Simulation summary

With transition-state theory on ωB97M-V//r2SCAN+rVV10, we obtain for the reaction Ru(tmm)(CO)3 → RuC7H6O3* (in which the surface's O-H bond parts; Ru(tmm)(CO)3 = tricarbonyl(trimethylenemethane)ruthenium) at a full inhibitor layer of (dimethylamino)trimethylsilane (bound by SiMe3(NMe2) + H* → SiC3H9* + C2H7N; 2.8 per nm²), less one molecule per cell, on wurtzite-phase ZnO(0001) hydroxylated to a coverage of 5.6 bridge-bonded OH per nm² (1.44 nm² cell, gas at 10 Pa) (remark: not checked against measurements; other bonds change too; the polar slab has an unscreened field; with estimated vibrations) a log10 of the backward rate constant (s⁻¹) at 250 °C of 3.9. Calculations on SiCl4 adsorbed on Si0.5Ge0.5(100)-(2×1) slab with one Cl adsorbed on each atom of the surface dimers (1.22 nm² cell) with r2SCAN+rVV10 (remark: one random arrangement of the alloy) yield a minimum adsorbate–surface Cl–Cl distance of 3.62 angstrom. With transition-state theory on r2SCAN+rVV10, we obtain for the reaction O-H* + MoCl5 → O-MoCl4* + HCl at a full inhibitor layer of 1,2-ethanedithiol (bound by ethanedithiol + OH* → C2H5S2* + H2O; 2.7 per nm²) on amorphous Al2O3 with 7.2 OH/nm² (1.11 nm² cell, gas at 10 Pa) (remark: not checked against measurements; an unconfirmed saddle; one patch of a glass that a learned potential made; the slab has a lower form; with estimated vibrations) a log10 of the forward prefactor in s⁻¹ at 400 °C, with the adsorbed state as the initial state of 12.0 and a log k (base 10, k in s⁻¹) for the surface reaction from the adsorbed state at 400 °C of -1.8. With transition-state theory on r2SCAN+rVV10, we obtain for MoO2Cl2 adsorbed on a full inhibitor layer of pyridine (bound by pyridine → C5H4N* + ½ H2; 4.6 per nm²) on Mo (110), bare (1.54 nm² cell, gas at 10 Pa) (remark: not checked against measurements; it binds more strongly between the inhibitors; the adsorbed precursor is ionized, so this holds only at about one per cell; with estimated vibrations) a base-10 logarithm of the equilibrium fractional coverage of the intact adsorbate at 400 °C, without reactions of -3.6. With transition-state theory on optB88-vdW//r2SCAN+rVV10, we obtain for tetrakis(ethylmethylamido)hafnium adsorbed on TiN(111) surface with 1 ML of NH at the lattice positions of the next N layer (1.47 nm² cell) (remark: not checked against measurements) an Arrhenius activation energy of molecular desorption at 250 °C of 1.07 eV, a 150 °C rate constant for desorption as the intact molecule, as log10(k/s⁻¹) of 7.0, a 250 °C rate constant for desorption as the intact molecule, as log10(k/s⁻¹) of 9.5, a 350 °C rate constant for desorption as the intact molecule, as log10(k/s⁻¹) of 11.1 and a 450 °C rate constant for desorption as the intact molecule, as log10(k/s⁻¹) of 12.3. Calculations on the reaction [C4H10O3Si]H* + HfCp(NMe2)3 → [C4H10O3Si]Hf(C5H5)(NMe2)2* + HNMe2 (HfCp(NMe2)3 = (cyclopentadienyl)tris(dimethylamido)hafnium) at a full inhibitor layer of butyltrihydroxysilane (bound by Si(nBu)(OH)3 → SiC4H11O3* + ½ H2; 5.4 per nm²), less one molecule per cell, on W (110), bare (1.48 nm² cell, gas at 10 Pa) with transition-state theory on rev-vdW-DF2//r2SCAN+rVV10 (remark: not checked against measurements; a product has no bond to the surface, and might desorb; an unconfirmed saddle; the reference layer relaxed to a lower form; with estimated vibrations) yield a log10 of the backward rate constant (s⁻¹) at 250 °C of 7.9. Calculations on tetrakis(dimethylamido)hafnium adsorbed on a full inhibitor layer of aniline (bound by aniline + OH* → C6H6N* + H2O; 4.6 per nm²), less one molecule per cell, on hydroxylated monoclinic HfO2(-111) surface with 2.3 terminal and 2.3 bridging OH groups per nm² (1.31 nm² cell) with optB88-vdW//r2SCAN+rVV10 (remark: not checked against measurements) yield an energy of molecular adsorption, with negative values meaning bound of -0.95 eV. With r2SCAN+rVV10, we obtain for the reaction Ru(PhEt)(Et-chd) → Ru(PhEt)* + Et-chd* (Ru(PhEt)(Et-chd) = (1-ethyl-1,4-cyclohexadiene)(ethylbenzene)ruthenium) on Cu (111), bare (1.48 nm² cell) (remark: its electronic state is in doubt; the saddle covers only part of the step; the saddle may be that of another motion) a qB(reacting Ru, TS) from Bader charge analysis of 0.37 e. Calculations on the reaction MoCl5 → MoCl4* + Cl* at a full inhibitor layer of acetic acid (bound by AcOH + OH* → C2H3O2* + H2O; 4.1 per nm²), less one molecule per cell, on Mo native oxide, modeled as a-MoO3 with 4.1 OH/nm² (1.46 nm² cell, gas at 10 Pa) with transition-state theory on r2SCAN+rVV10 (remark: not checked against measurements; from a constrained structure, not a true saddle; may be too low, as electrons probably enter the slab's coarsely sampled conduction band; one patch of a glass that a learned potential made; the reference layer relaxed to a lower form; with estimated vibrations) yield a log10 of the forward prefactor in s⁻¹ at 400 °C, with the adsorbed state as the initial state of 13.2 and a log k (base 10, k in s⁻¹) for the surface reaction from the adsorbed state at 400 °C of 10.8. With optB88-vdW//r2SCAN+rVV10, we obtain for the reaction Co(CO)2* + H2 → CoH(CO)2* + H* (with that H on an atom that held the fragment) on methylated amorphous SiO2 (a model of SiOCH), with 2.8 Si-CH3 and 1.4 OH per nm², carrying the product of O-H* + CoCp(CO)2 → O-Co(CO)2* + CpH (1.45 nm² cell) (remark: not checked against measurements; a structure isn't fully relaxed; one patch of a glass that a learned potential made; the slab may have a lower form) a ΔETS (vs. separated reactants) of 0.39 eV and a final-state energy with products adsorbed, relative to reactants at infinite separation of -0.15 eV. With r2SCAN+rVV10, we obtain for dicobalt hexacarbonyl tert-butylacetylene adsorbed on a full inhibitor layer of butanethiol (bound by BuSH → C4H9S* + ½ H2; 5.7 per nm²), less one molecule per cell, on Ru (0001), bare (1.57 nm² cell) (remark: not checked against measurements) an energy of molecular adsorption, with negative values meaning bound of -0.78 eV. With r2SCAN+rVV10, we obtain for the reaction Hf(NMe2)4 → C8H23HfN4* + H* (by C-H scission; Hf(NMe2)4 = tetrakis(dimethylamido)hafnium) at a full inhibitor layer of butanethiol (bound by BuSH + OH* → C4H9S* + H2O; 3.8 per nm²), less one molecule per cell, on disordered RuO2 adlayer on Ru(0001) with surface OH coverage of 3.8 per nm² (model of native RuOx on Ru) (1.57 nm² cell) (remark: an unconfirmed saddle; one patch of a glass that a learned potential made; the reference layer relaxed to a lower form) a H–O distance of the forming or breaking bond in the activated complex of 1.21 angstrom, a C–H distance of the forming or breaking bond in the activated complex of 1.37 angstrom and a C–Ru distance of the forming or breaking bond in the activated complex of 3.37 angstrom. Calculations on MoO2Cl2 adsorbed on a full inhibitor layer of aniline (bound by aniline → aniline*; 1.3 per nm²) on Ir (111), bare (1.59 nm² cell, gas at 10 Pa) with transition-state theory on r2SCAN+rVV10 (remark: not checked against measurements; with estimated vibrations) yield a base-10 logarithm of the equilibrium fractional coverage of the intact adsorbate at 400 °C, without reactions of 0.0. Calculations on the initial uptake of MoO2Cl2 with no inhibitor on bare Mo(110) versus aminated monoclinic HfO2(001), with 3.8 bridging NH2 and 3.8 bridging OH per nm² (precursor at 10 Pa) with transition-state theory on rev-vdW-DF2//r2SCAN+rVV10 (no better than guessing on published processes) (remark: this method missed its lab check on sticking probabilities; first steps on ideal surfaces, not a film's selectivity; the limits are for a further step that takes 1 s or no time; the slab has a lower form; this approach missed its lab check on selectivity; uptake on Mo(110) may be too high; uptake on nitrided HfO2 may be too high) yield a lower limit of log10 of the uptake rate on Mo(110) over that on nitrided HfO2 (400 °C) of 0.2, a lower limit of log10 of the uptake rate on Mo(110) over that on nitrided HfO2 (550 °C) of 0.8, a upper limit of log10 of the uptake rate on Mo(110) over that on nitrided HfO2 (400 °C) of 1.8 and a upper limit of log10 of the uptake rate on Mo(110) over that on nitrided HfO2 (550 °C) of 2.3. With r2SCAN+rVV10, we obtain for the reaction Si-H* + Hf(NEtMe)4 → Si-NEtMe* + HfH(NEtMe)3 (Hf(NEtMe)4 = tetrakis(ethylmethylamido)hafnium) on H/Si(110) (1 H on each first-layer Si) (1.25 nm² cell) (remark: this method missed its lab check on barriers; from a constrained structure, not a true saddle) a ΔETS (vs. separated reactants) of 0.70 eV. With HSE06-D3(BJ)//r2SCAN+rVV10, we obtain for the reaction O-H* + Hf(NMe2)4 → O-Hf(NMe2)3* + HNMe2 (Hf(NMe2)4 = tetrakis(dimethylamido)hafnium) at a full inhibitor layer of butanethiol (bound by BuSH + OH* → C4H9S* + H2O; 5.8 per nm²) on hydroxylated hexagonal La2O3(0001) slab with a surface OH concentration of 10.0 nm⁻² (1.20 nm² cell) (remark: not checked against measurements; from a constrained structure, not a true saddle; the slab has a lower form; the surface has many forms, and lower ones may exist) a ΔETS (vs. separated reactants) of 9.87 eV, a barrier height measured from the adsorbed state of 10.48 eV and a transition-state destabilization by the inhibitor (positive if raised), inhibited minus uninhibited surface at their respective best sites of 11.79 eV. With r2SCAN+rVV10, we obtain for the reaction Si-H* + Ru(dmbd)(CO)3 → Si-Ru(CO)3(dmbd·H)* (Ru(dmbd)(CO)3 = tricarbonyl(2,3-dimethylbutadiene)ruthenium) on β-phase Si3N4 (0001) facet with areal densities [Si-H] = 6.0 nm⁻² and [NH] = 6.0 nm⁻² (1.50 nm² cell) (remark: not checked against measurements) a final-state energy with products adsorbed, relative to reactants at infinite separation of 0.61 eV. With transition-state theory on r2SCAN+rVV10, we obtain for MoO2Cl2 adsorbed on a full inhibitor layer of butanethiol (bound by BuSH → C4H9S* + H*; 4.4 per nm²), less one molecule per cell, on bare NiSi(010), in the setting Pnma, whose b is the shortest axis (1.13 nm² cell, gas at 10 Pa) (remark: not checked against measurements; it binds more strongly between the inhibitors; the reference layer relaxed to a lower form; the slab has a lower form; with estimated vibrations) a base-10 logarithm of the equilibrium fractional coverage of the intact adsorbate at 400 °C, without reactions of -8.2. Calculations on the initial uptake of (tert-butylimido)tris(dimethylamido)tantalum with no inhibitor on bare Cu(111) versus amorphous SiO2 with 4.1 OH per nm² (precursor at 10 Pa) with transition-state theory on rev-vdW-DF2//r2SCAN+rVV10 (no better than guessing on published processes) (remark: this method missed its lab check on sticking probabilities; first steps on ideal surfaces, not a film's selectivity; one patch of a glass that a learned potential made; the slab has a lower form; this approach missed its lab check on selectivity; uptake on Cu(111) may be too high) yield a log10 of the ratio of the uptake rate on Cu(111) to that on SiO2 at 350 °C of -4.4. With transition-state theory on optB88-vdW//r2SCAN+rVV10, we obtain for the reaction Ru(tmm)(CO)3 → C7H5O3Ru* + H* (by C-H scission; Ru(tmm)(CO)3 = tricarbonyl(trimethylenemethane)ruthenium) at a full inhibitor layer of 3-hexyne (bound by hexyne → C6H9* + ½ H2; 3.0 per nm²), less one molecule per cell, on Pt (111), bare (1.67 nm² cell, gas at 10 Pa) (remark: not checked against measurements; assumes that the H is carried off; with estimated vibrations) a log10 of net reaction events per site per second at 150 °C, disregarding competing reactions of -5.9, a log10 of net reaction events per site per second at 250 °C, disregarding competing reactions of -5.1 and a log10 of net reaction events per site per second at 350 °C, disregarding competing reactions of -4.6. Calculations on H2 adsorbed on amorphous WO3 with 4.1 OH per nm² (a model of tungsten's native oxide), carrying the product of O-H* + Ru(dmbd)(CO)3 → O-Ru(CO)3(dmbd·H)* (1.46 nm² cell) with r2SCAN+rVV10 (remark: not checked against measurements; one patch of a glass that a learned potential made) yield an energy of molecular adsorption, with negative values meaning bound of -0.11 eV. With RPBE//r2SCAN+rVV10, we obtain for the reaction MoO2(acac)2 → C10H13MoO6* + H* (by C-H scission, on the surface's metal atoms; MoO2(acac)2 = bis(acetylacetonato)dioxomolybdenum) on bare cubic TaN(100), distorted (1.54 nm² cell) (remark: r2SCAN+rVV10 missed its lab check on barriers; a structure isn't fully relaxed; crowded by its periodic images; its electronic state is in doubt; other bonds change too; the adsorbed molecule has a nearly broken bond; the ideal slab's distortion is peculiar to this cell) a barrier height measured from the adsorbed state of 0.61 eV. With transition-state theory on rev-vdW-DF2//r2SCAN+rVV10, we obtain for the reaction MoCl5 → MoCl4* + Cl* at a full inhibitor layer of butanethiol (bound by BuSH + OH* → C4H9S* + H2O; 5.7 per nm²) on native oxide of Co metal (wurtzite CoO(0001) model, 5.7 bridging OH groups per nm²) (1.40 nm² cell, gas at 10 Pa) (remark: not checked against measurements; a higher saddle may lie on the way; a surface atom is drawn up, over an unknown barrier; from a constrained structure, not a true saddle; its electronic state is in doubt; the inhibitors move aside, over an unknown barrier; the top is only an upper limit; the top may be a constrained point on the way into the layer; this method nearly closes the oxide's gap; with estimated vibrations) a log10 of the forward rate per site in s⁻¹ at 400 °C, ignoring the reverse reaction of -12.2.